Computed values

We ran HSE06 on an O vacancy near the nitrided SiO2/4H-SiC interface (polar faces) (interface 1: nitrided SiO2/4H-SiC(0001), Si face, depth into amorphous SiO2: 0.9 Å, site coordination: 2 Si) (remark: one site in one model; this method missed its lab check) and found that its thermodynamic transition level ε(+2/0) relative to the 4H-SiC valence band maximum is 0.25 eV, its +2/0 defect level measured down from the conduction-band bottom of 4H-SiC is 2.89 eV, its ε(+2/0) − E_VBM, a-SiO2 is 2.80 eV and its E_C − E_t (+2/0, a-SiO2) is 4.67 eV.